Calculated properties

Q: What does ωB97M-V//r2SCAN+rVV10 give for RuCpEt(CO)2 adsorbed on dried amorphous SiO2, with strained, exposed Si and 1.4 free OH per nm² (undissociated, 0.69 molecules/nm²) (remark: the same calculation in r2SCAN+rVV10 missed its lab check; one small patch, and a learned potential made the glass; the surface is metastable, as it has a lower form)?
A: The binding energy to the surface (negative if bound) is -0.89 eV.

Q: What does r2SCAN-D4//ωB97X-D3(BJ) give for the gas-phase ion-pair formation e⁻ + MoCl3(NCMe) → MoCl3⁻ + MeCN⁺ + e⁻ (NCMe: acetonitrile) (remark: not checked against measurements)?
A: The 0 K thermochemical threshold energy is 10.22 eV.

Q: What does harmonic transition-state theory on RPBE//rev-vdW-DF2 give for the surface reaction CH3CH(CH3)NH2_ads → CH3CH(CH3)NH_ads + H_ads on NiAl(110), Al/Ni termination?
A: The log10 k_fwd (s⁻¹) at 200 °C is 2.6, the log10 k_fwd (s⁻¹) at 300 °C is 4.5, the log10 k_fwd (s⁻¹) at 400 °C is 5.8, the log10 of the reverse rate constant in s⁻¹ at 300 °C, per site at unit coverages is 7.0 and the log10 of the reactive sticking probability at 300 °C is -9.5.

Q: What does B2GP-PLYP-D3(BJ)//ωB97X-D3(BJ) give for gas-phase CO⁺ formation via e⁻ + Co(SiH3)(CO)2 → Co(SiH3)(CO) + CO⁺ + 2e⁻ (remark: not checked against measurements; a ground state's spin is unsure)?
A: The 0 K thermochemical threshold energy is 14.97 eV.

Task: estimate the rev-vdW-DF2 result for the band of the wag of CH2 bonded to C and Si (mixed with the rock of CH3 bonded to C; one mode per cell) at the reacting site after the step N-H* + Si(nPr)Cl3 → N-Si(nPr)Cl2* + HCl on β-Si3N4(0001) covered with NH2 (6.0 nm⁻²) and NH (6.0 nm⁻²) (computational cell 1.5 nm² in area) (remark: not checked against measurements; the product may have lower forms).
Answer: I_IR per cell (E ⊥ surface) 0.3 km/mol

Q: What does rev-vdW-DF2 give for the decomposition of surface-bound Mo(CO)6 to surface-bound Mo(CO)5 and CO on silicon-terminated Mo3Si(110) (remark: this method puts whole depositions too far uphill; a bond is so stretched that an adsorbate may be little more than its pieces)?
A: The Δ_rE for separately adsorbed species is -2.21 eV.

Task: estimate the hybrid DFT (HSE06) result for H in an interstitial position in sinoite (Si2N2O) (at the lowest point of the migration energy curve) (remark: a rival form or path lies close; not checked against measurements).
Answer: algebraically smallest eigenvalue of P_ij, the elastic dipole tensor, in the -1 charge state with E_F at the valence-band edge (positive if the crystal expands) -0.2 eV, intermediate principal double-force moment of the defect (elastic dipole, positive = expansive), charge -1, Fermi level at the top of the valence band 4.0 eV and largest elastic dipole eigenvalue at charge -1, Fermi energy at the valence-band maximum (positive if the lattice expands) 11.1 eV

Q: What does HSE06 + transition-state theory with r2SCAN prefactors give for H interstitial in amorphous In-Ga-Zn-O (In:Ga:Zn = 4:1:1) (number of atoms: 174, sample index: 5) (remark: a learned potential made the glass; the activation energy is too high, to judge by measurements)?
A: The log10(D [cm²/s]) (q = +1, T = 100 °C) is -19.6, the log10(D [cm²/s]) (q = +1, T = 200 °C) is -15.9, the log10(D [cm²/s]) (q = +1, T = 300 °C) is -13.5 and the log10(D [cm²/s]) (q = +1, T = 400 °C) is -11.8.

Q: What does DFT (r2SCAN) give for a Zn atom (neighbours O at 1.93, 1.98 and 2.02 Å; H at 1.66 Å; nearest metal Ga at 2.89 Å; 1.66 Å from the defect) at interstitial H (charge -1; as H on metal; nearest metals Zn at 1.7 Å, Zn at 1.7 Å, Ga at 2.2 Å, In at 2.8 Å and In at 3.0 Å) in amorphous form of InGaZnO4 (remark: not checked against measurements; a learned potential made the glass; usually not the lowest form at this charge; without the cell's charged background, about 0.2 eV higher per unit of positive charge; with the core hole its sign may differ)?
A: The Zn 1s binding energy shift in the initial-state approximation, relative to the Zn mean in the pristine film is 0.47 eV and the initial-state Zn 1s core-level shift (CLS) from the same atom's binding energy in the pristine structure is -0.43 eV.

Q: What does rev-vdW-DF2//r2SCAN+rVV10 give for the reaction O-H* + W(NtBu)2(NMe2)2 → O-W(NtBu)2(NMe2)* + HNMe2 (first ligand exchange) on hydroxylated α-Al2O3(0001), with 15.3 bridging OH per nm² (1.37 nm² cell) (remark: r2SCAN+rVV10 missed its lab check on barriers; a lower path may exist)?
A: The activation barrier relative to the adsorbed state is 0.75 eV and the energy of the transition state above the separated reactants is -0.08 eV.

Q: What does ωB97M-V/SMD//B3LYP-D4 give for the second intermediate in the aqueous cleavage of the Si-N bond of Si(NH2)3-N(SiH3)2 (a cluster model of silicon nitride) by H3PO4 (3 further explicit waters, etchant at 1 mol/L, associative path; at this point: adduct)?
A: The Si-N Wiberg bond order (bond to the leaving group) is 0.70, the q_IAO(central Si) is 1.73 e, the leaving N atom charge (IAO) is -1.33 e and the Wiberg bond order (WBO) of the new silicon–oxygen bond is 0.67.

Task: estimate the harmonic transition-state theory on rev-vdW-DF2 result for the reaction Mo((CH3)3CNH)((CH3)3CN)(NH)* + H* → Mo((CH3)3CN)(NH)* + (CH3)3CNH2* on Mo/N-terminated β-Mo2N(001) (remark: this method missed its lab check on barriers).
Answer: log10 k_fwd (s⁻¹ per site, unit coverages) at 200 °C -6.3, log10 k_fwd (s⁻¹ per site, unit coverages) at 300 °C -2.9 and log10 k_fwd (s⁻¹ per site, unit coverages) at 400 °C -0.5

Q: What does r2SCAN on r2SCAN+rVV10 geometries give for an O atom (bonded to C, and to 2 Rh of the surface) of intact adsorbed acetone on clean Rh(111) surface (adsorbate coverage of 1.01 per nm²)?
A: The ground-state Bader charge of O is -0.99 e, the net Bader charge of the core-ionized oxygen atom, core-hole charge included is -0.70 e and the adsorbate Bader electron gain in the core-hole state (overstates charge transfer) is 0.76.

Q: What does PBE0-D3(BJ)//ωB97X-D3(BJ) give for gaseous FeI2(CO)3 (name: tricarbonyldiiodoiron) (remark: not checked against measurements; the double hybrid and the other functionals disagree; probably a little low, as the bonds to iodine come out too short)?
A: The vertical detachment energy (VDE) of the anion is 3.63 eV.

Q: What does PBE0-D3(BJ) give for the gas-phase reaction PMe2(tBu) → PMe2 + tBu?
A: The enthalpy of bond dissociation at 298 K is 257.7 kJ/mol and the reaction entropy at 298 K and 1 bar is 204 J/(mol K).

Q: What does hybrid DFT (HSE06) give for F at the N position in orthorhombic Ta3N5 (8f Wyckoff site, 3 Ta neighbours, mean distance 2.01 Å) (remark: a further charge may be stable)?
A: The most positive stable charge state is 2 e and the lower limit of the stable charge states is 0.00 e.

Q: What does HSE06 ΔSCF give for a Si atom (bonded to 1 S at 2.12 Å and 3 Si at 2.33 to 2.40 Å; bonded to the added S; 0.8 Å into the Si from the interface) at a Si dangling bond (backed by three Si, a model of the Pb1 centre) with added SH (charge 0; 0.4 Å into the amorphous SiO2 from the interface) in a stack of (001)Si/SiO2 structure (remark: atoms' shifts narrowly missed their lab check; one small model of the interface; the frozen core made Si's shifts 12% too large in test molecules)?
A: The Si 2p CLS vs. the same atom with the defect absent is 0.27 eV.

Q: What does DFT (PBEsol) give for the 180° domain wall on the (31-40) plane in wurtzite BN (IDB* inversion domain boundary, kinks every 3½ unit cells, wall step by motion of these kinks, biaxial strain of +2% normal to the c axis) (remark: not checked against measurements)?
A: The E_DW is 827.2 mJ/m² and the polarization change across the domain wall is 413.5 μC/cm2.

Task: estimate the PBE0-D3(BJ)//ωB97X-D3(BJ) result for the gas-phase dissociative electron attachment e⁻ + As(NCO)3 → As(NCO)2⁻ + NCO (remark: not checked against measurements).
Answer: 0 K thermochemical threshold energy 1.38 eV

Task: estimate the PBE0-D3(BJ) result for the gas-phase reaction IrF5 + NH3 → IrF4(NH2) + HF.
Answer: imaginary frequency of the transition state (absolute value) 215 cm-1, r‡(N···H), breaking 1.679 Å, r‡(Ir···F), breaking 2.142 Å, d(F-H) of the forming bond in the transition state 0.989 Å and d(Ir-N) of the forming bond in the transition state 1.930 Å

Task: estimate the ωB97X-D3(BJ) result for the transition state of the gas-phase abstraction Ir(EtCp)(cod) + CH3 → Ir(cyclo[C(CH2CH2)CHCHCHCH])(cod) + CH4 (doublet path; cod: 1,5-cyclooctadiene).
Answer: imaginary frequency magnitude 1847 cm-1, total Hirshfeld charge of the reactant 1 fragment 0.03 e and total spin population on the atoms of the first reactant 0.51

Task: estimate the PBEsol ΔSCF on r2SCAN+rVV10 geometries result for a C atom (in CO; bonded to O, and to Co of the surface) of reacted W(CO)6 (split into C5O5W (on Co) and CO (on Co)) on bare Co(0001) (coverage 1.19 per nm²) (remark: its lab check passed, but had no case like this; other products may be lower).
Answer: C 1s binding energy (referenced to the Fermi level, calibrated to one measured line) 285.78 eV

Q: What does hybrid DFT (HSE06) give for interstitial H near the interfaces of the ZrO2/SiO2/Si(001) structure (1.0 Å into the Si from interface 1, the upper (001) face of Si against SiO2, bonded to 2 Si at charge +1, bonded to 1 Zr at charge -1) (remark: one site in one model; a metastable level; a lower state of another sort isn't counted; this method missed its lab check)?
A: The thermodynamic transition level ε(+1/0) relative to the Si valence band maximum is 1.10 eV, the CTL (+1/0) depth below the Si CBM is 0.03 eV, the trap energy E_T − E_V for the +1/0 transition, with respect to the a-SiO2 valence band is 5.07 eV, the thermodynamic transition level (+1/0), energy below the conduction band minimum of amorphous SiO2 is 2.41 eV, the trap energy E_T − E_V for the +1/0 transition, with respect to the a-ZrO2 valence band is 4.19 eV and the thermodynamic transition level (+1/0), energy below the conduction band minimum of amorphous ZrO2 is 0.87 eV.

Task: estimate the r2SCAN+rVV10 result for HNEtMe adsorbed on hydroxylated monoclinic HfO2(-111), with 2.3 terminal OH and 2.3 bridging OH per nm² (coverage 0.76 per nm², intact).
Answer: minimum N-Hf distance between adsorbate N and surface Hf 2.44 Å, shortest N-H···O hydrogen bond length, from adsorbate H to acceptor O 1.86 Å, largest Δd(C-N) on adsorption 0.027 Å, largest Δd(N-H) on adsorption 0.015 Å and largest Δd(C-H) on adsorption -0.013 Å

Task: estimate the ωB97M-V with measured sublimation enthalpies and rev-vdW-DF2's formation energy of the solid result for the reaction TiCl4(g) + 14/3 Al(CH3)2Cl(g) + 7/2 H2(g) → TiAl(s) + 7/3 Al(CH3)Cl2(g) + 4/3 AlCl3(g) + 7 CH4(g) (remark: this method missed its lab check).
Answer: change in enthalpy on reaction, ΔH, at 298 K -4.80 eV

Q: What does PBE0-D3(BJ) give for the gas-phase reaction Si(CH3)3(N(C(CH3)(NCH3))(CH3)) → Si(CH3)3(NC(CH3)(NCH3)) + CH3 (remark: not checked against measurements; a species has a lower, rearranged form)?
A: The Δ_rH(298 K) is 326.4 kJ/mol and the reaction entropy at 298 K and 1 bar is 182 J/(mol K).

Q: What does r2SCAN+rVV10 on r2SCAN geometries give for sp²-bonded amorphous BN with a single Ru interstitial (cell average, taking the minimum-energy configuration from each cell) (remark: not checked against measurements; the glass is a bond-switching model; inside a band)?
A: The E(+1/+2) - E_VBM is -0.04 eV.

Task: estimate the ωB97M-V//ωB97X-D3(BJ) result for the gas-phase dissociative ionization e⁻ + P(tBu)Cl2 → PCl2⁺ + tBu + 2 e⁻ (remark: not checked against measurements).
Answer: 0 K thermochemical threshold energy 11.28 eV

Task: estimate the HISS result for B in an interstitial position in 4H-SiC (total magnetization (μB): 1 for q = 0, 0 for q = -1) (remark: one charge is never the lowest (negative U)).
Answer: offset ΔQ of the potential energy curve minima for charge states 0 and -1 2.23 amu^½ Å and maximum ionic displacement between the 0 and -1 charge states 0.37 Å

Q: What does transition-state theory on r2SCAN+rVV10 (no better than guessing on published processes) give for the initial uptake of methoxo(methyl)bis(methylcyclopentadienyl)hafnium with no inhibitor on pristine Cu(111) against AlN(0001) whose top-layer Al atoms carry NH2 (75%) or NH3 (25%) (at 10 Pa precursor) (remark: this method missed its lab check on sticking probabilities; first steps on ideal surfaces, not a film's selectivity; the limits are for a further step that takes 1 s or no time; this approach missed its lab check on selectivity; uptake on AlN is rough; uptake on Cu(111) may be too high)?
A: The lower bound on log10(r_uptake on Cu(111) / r_uptake on AlN) at 150 °C is 17.4, the lower bound on log10(r_uptake on Cu(111) / r_uptake on AlN) at 250 °C is 13.7, the lower bound on log10(r_uptake on Cu(111) / r_uptake on AlN) at 350 °C is 11.5, the upper limit of log10 of the uptake rate on Cu(111) over that on AlN at 150 °C is 22.6, the upper limit of log10 of the uptake rate on Cu(111) over that on AlN at 250 °C is 18.7 and the upper limit of log10 of the uptake rate on Cu(111) over that on AlN at 350 °C is 15.7.

Task: estimate the r2SCAN+rVV10 result for a shorted capacitor of tetragonal (P4mm) PbTiO3 (001) between Pt(001) electrodes (25 cation planes thick, ending in TiO2, fcc Pt strained to fit the film, abrupt single-domain model, planes counted from the interface that the polarization points away from) (remark: not checked against measurements).
Answer: plane-resolved DOS at E = E_F in cation plane no. 7 1.7e-06 per eV per cation, plane-resolved DOS at E = E_F in cation plane no. 8 8.1e-08 per eV per cation, plane-resolved DOS at E = E_F in cation plane no. 9 9.5e-08 per eV per cation, plane-resolved DOS at E = E_F in cation plane no. 10 4.5e-09 per eV per cation, plane-resolved DOS at E = E_F in cation plane no. 11 1.1e-08 per eV per cation and plane-resolved DOS at E = E_F in cation plane no. 12 4.5e-10 per eV per cation

Q: What does PBEsol ΔSCF on r2SCAN+rVV10 geometries give for a Cl atom (in C2H6AlCl; bonded to Al, and to Ti of the surface) of reacted AlMe2Cl (inserted into a surface bond) on pristine C54 TiSi2(001) (adsorbate coverage of 0.64 per nm²) (remark: not checked against measurements; the thin slab distorts; the surface is metastable, as it has a lower form; other products may be lower)?
A: The core-level Cl 2p3/2 binding-energy shift (relative to Cl bonded to Al in gaseous AlMe2Cl, after adding the adsorbate-free surface's work function) is -2.34 eV.